First-principles data

According to DFT (PBEsol), random substitution of tantalum by tin in cubic Ta (Im3̄m) (N_defects/N_sites = 3.0/100) has a closest Sn···Sn contact of 3.10 angstrom, a closest Sn···Ta contact of 2.85 angstrom and a closest Ta···Ta contact of 2.72 angstrom.